First-principles data

Within r²SCAN, a dilute solid solution of nickel in B4Y (No. 127) (remark: it replaces Y; with a chemical potential of -3.23 eV for the replaced atom) is found to have a solution energy relative to the elemental solute of 1.38 eV. Within r2SCAN with HSE06 band edges, a native Ca interstitial in As2CaO6 (No. 162) (remark: further charges may be stable) is found to have a ZPL for capture of a valence-band hole (initial charge state 0) of 3.57 eV, a reorganisation energy λ for hole capture by a centre of charge 0 of 1.22 eV, an average phonon energy for hole capture in charge state 0 of 58 meV, a lower limit on the Huang–Rhys factor for hole capture by a center of charge 0 of 21.0, a classical barrier height Eb for nonradiative h⁺ capture at q = 0 of 1.14 eV and a PL peak position for radiative hole capture by the 0 charge state of 2.36 eV. The (20-1) surface of Cu2ZnGeTeS3 (Cm) (ending in Zn over 2 S, from the bulk band edges) was studied in r²SCAN, where its electron affinity equals 5.04 eV. Within r2SCAN with HSE06 band edges, O on Se's site in FeSbSe (P21/c) is found to have a double donor level (2+/+) above Ev of 0.65 eV and a double donor level (2+/+) below Ec of 0.52 eV. Within r2SCAN+rVV10 with HSE06 band edges, a substitutional Co impurity at the Ga site in Ga2S2Te (No. 9) (4a site at x = 0, y = 0.07, z = 0, growth conditions giving the lowest defect formation energy) is found to have a ΔHf (EF = E_VBM + Eg/2) of 0.68 eV. Within HSE06, a vacancy–P defect pair (Va_In–P_In) in cubic InP (No. 216) (remark: P_In–v_In(+1) can rearrange into a lower defect; P_In–v_In can rearrange into a lower defect; v_In can rearrange into a lower defect) is found to have a pair binding energy (positive means attraction) for (P_In-Va_In)• formed from P_In•• + Va_In′ of 1.09 eV. A substitutional C impurity at the N site in H3NNaO3P (No. 173) was studied in r2SCAN with HSE06 band edges, where its acceptor level (0/-) above Ev equals 2.27 eV and its acceptor level (0/-) below Ec equals 4.79 eV. Within r²SCAN, the (010) surface of La2NiRhZn4 (No. 38) (terminated by La2NiRhZn4 over La2NiRhZn4) is found to have a work function of 3.36 eV.